DFT results

Ga2Pd7Sc (100) (space group I4/mmm), thickness t = 6.0 Å / HISS / mean density of states in a window of roughly ±0.2 eV centred on E_F 0.288 states/eV per atom
AlCoCr2Y2 (space group C2/m) / PET-OMat-S (machine-learned potential) (remark: doubtful: the cell and its end members may not have kept one structure) / formation energy referenced to the R-3m phases of Y2Cr3Al and Y2Co3Al -3.167 meV atom⁻¹